First-principles data

formula & symmetry & method & result \\
\hline
CaB12H12 & C2/c & DFT-r2SCAN & mean electron effective mass 0.72 m_e \\
CaMgSn6 & P4/mmm & DFT-r2SCAN & calculated band gap 0.00 eV \\
ZrSe2IBr & P-1 & r²SCAN with spin–orbit coupling & valence spin splitting 0.00 meV; valence spin splitting coefficient α 0.00 eV Å; conduction spin splitting 0.00 meV; conduction spin splitting coefficient α 0.00 eV Å \\
Ni2RhP & Cmcm & DFT-r2SCAN & unscreened plasma energy of free electrons 3.83 eV; least unscreened plasma energy over polarisations 3.38 eV; lowest plasmon 22.49 eV; plasmonic quality −ε1/ε2 at 633 nm 0.12; sunlight absorbed by an opaque piece 40 %; daylight through a 10 nm film 25 % \\
Hf5Ru6Zn & Immm & DFT-r2SCAN & mean Bader charge (Hf) 1.57 e; mean Bader charge (Ru) -1.34 e; mean Bader charge (Zn) 0.19 e \\
Ba3Ga2Sn7 & P2/m & DFT-r2SCAN & states at the Fermi level per eV per atom of its element (Ba 5d) 0.39; states at the Fermi level per eV per atom of its element (Ga 4s) 0.12; states at the Fermi level per eV per atom of its element (Ga 4p) 0.14; states at the Fermi level per eV per atom of its element (Sn 5s) 0.086; states at the Fermi level per eV per atom of its element (Sn 5p) 0.41 \\
Tl3Bi3TiSe8 & R-3m & r²SCAN+rVV10 & formation energy -0.62 eV/atom \\
ZrCoSn & P-62m & DFT-r2SCAN & unscreened plasma energy of free electrons 1.78 eV; least unscreened plasma energy over polarisations 0.85 eV; lowest plasmon 16.47 eV; sunlight absorbed by an opaque piece 46 %; daylight through a 10 nm film 16 %; width of hyperbolic range 0.04 eV \\
AlMoF6 & Fm-3m & r²SCAN+U shifted to the HSE06 gap & onset of direct absorption at 10 per μm 8.08 eV; direct absorption at 589 nm 0.00 per μm; efficiency of an ideal solar cell 0.5 μm thick by direct absorption 0.0 % \\
Co7O2(AsO6)(AsO4) & Imma & r²SCAN+U & energy above hull 0.0 meV/atom; density 5.57 g/cm³ \\
La2Pt6GaB & I4mm & DFT-r2SCAN & plasma frequency 3.59 eV; rms Fermi velocity 7.86 ×10⁵ m/s; resistivity times mean free path 31.1 ×10⁻¹⁶ Ω m²; lowest plasma frequency 3.56 eV; highest plasma frequency 3.66 eV; resistivity times mean free path along best axis 29.0 ×10⁻¹⁶ Ω m² \\
CeAgSi2 & Cmcm & DFT-r2SCAN & states at the Fermi level 0.39 per eV per atom \\
ScPt4Al3 & R-3m & DFT-r2SCAN & interband ε2 (0.5 eV) 52; interband ε2 (0.75 eV) 42; interband ε2 (1 eV) 50; interband ε2 (1.25 eV) 37; interband ε2 (1.5 eV) 26; interband ε2 (2 eV) 15 \\
IOCl & P21/c & DFT-r2SCAN & r2SCAN gap without the coupling 1.72 eV \\
ErMgAg & P-62m & DFT-r2SCAN & bulk modulus 64 GPa \\
Mg3Ag3Al2 & Immm & DFT-r2SCAN & interband ε2 (3 eV) 7.6; interband ε2 (5 eV) 1.7 \\